First-principles data

1. cubic perovskite BaNbO3 [No. 221], (210)-oriented surface: r²SCAN E_surf 1.46 J/m²
2. delafossite copper aluminum dioxide [No. 166], (01-12)-oriented surface: r²SCAN E_surf 1.09 J/m²